B at the Σ11 (113)[1-10] symmetric tilt grain boundary in fcc Ir, one solute atom per 0.86 nm² | PBEsol (remark: the same calculation in r2SCAN missed its lab check) | segregation energy from an interstitial site in bulk Ir (negative if bound) (most stable site) -1.25 eV
H at the Ir/TiN coincidence phase boundary with (111) planes facing each other and Ti-terminated TiN, solute coverage 1 atom per 1.02 nm², 16:13 coincidence cell, 13.9° rotation, TiN strained 0.8% and 0.8% | r2SCAN (remark: not checked against measurements; an idealized interface, with no sites tried inside the TiN) | segregation energy from an interstitial site in bulk Ir (negative if bound) (most stable site) -0.81 eV